First-principles data

| Compound | Space group | Case | Method | Result | measured |
|---|---|---|---|---|---|
| Pb2ZrSnO6 | Pmm2 | - | PBE | hole mass (harmonic mean over directions) 0.669 m_e | - |
| Re2YSiC | Cmcm, no. 63 | - | rSCAN | theoretical band gap 0.00 eV | - |
| YInN2 | P4/mmm | +1% uniaxial strain along [110] | PBE | lattice constant a 3.417 Å; lattice constant c 4.801 Å; density 6.863 g/cm³; mean distance to the nearest neighbour 2.401 Å; shortest distance from Y to its first shell of neighbours 2.401 Å; longest distance from Y to its first shell of neighbours 2.431 Å | - |
| MoSnSe4 | P2/m, no. 10 | at the lattice parameters of SnMoS4 | rev-vdW-DF2 | density of states within about 0.2 eV of the Fermi level 0.548 states/eV per atom | - |
| Al2Zr5C3 | R-3m, no. 166 | under biaxial strain of +1% in the (0001) plane, other dimensions fixed | PBEsol | density of states within about 0.2 eV of the Fermi level 0.286 states/eV per atom; energy relative to the unstrained cell 3.773 meV/atom; mean in-plane stress, positive in tension 3.635 GPa | - |
| zirconium dioxide | P4_2/nmc, no. 137 | - | LDA | theoretical band gap 3.95 eV | band gap = 5.8 eV (tetragonal) |
| fluorite-type CoSi2 | Fm-3m | -1.2% uniaxial strain along [111] | GFN1-xTB (tight binding) | lowest optical phonon at the zone centre (negative if imaginary) 311.0 cm⁻¹ | - |
| Zn2Mg5O7 | Immm, no. 71 | - | r2SCAN | volume 9.4 Å³/atom | - |
| ZrTmSb | I4/mmm, no. 139 | - | PBEsol | density of states within about 0.2 eV of the Fermi level 3.891 states/eV per atom; spin polarisation near the Fermi level -76.12 %; largest spin moment on one atom 1.284 μB | - |
| Ag3Cu3N2 | P-4m2 | +1.5% uniaxial strain along [110] | PBE | electron effective mass 0.61 m_e | - |
| MoO2-type technetium dioxide | - | - | PBEsol | density of states within about 0.4 eV of the Fermi level 0.515 states/eV per atom | - |
| vanadium dioxide | - | two-dimensional (2D) nanosheet | PBE | magnetic moment 0.23 μB/atom | - |
| ordered LiTa0.5Nb0.5O3 | R-3, no. 148 | shear strain of +1.12% between the [11-20] and [1-100] directions | MACE-MPA-0 (machine-learned potential) | energy relative to the unstrained cell 0.452 meV/atom; shear stress 1.177 GPa | - |
| tetragonal BTO | - | biaxial ε∥ = -0.5%, (100) plane | GW (G0W0 from PBE) | theoretical smallest direct gap 3.786 eV | unstrained BaTiO3 (tetragonal, P4mm): smallest direct gap = 3.13 eV (single crystal, 298 K, from k^2 extrapolation, optical absorption edge) |
| ordered Sn0.25Ge0.75 | P6_3mc, no. 186 | -1.5% uniaxial deformation along [0001] | r2SCAN | mean transverse strain 0.259 % | - |
| TiMo3N4 | P2/m | -2.4% biaxial strain in the (100) plane | MACE-MPA-0 (machine-learned potential) | volume 9.7 Å³/atom | - |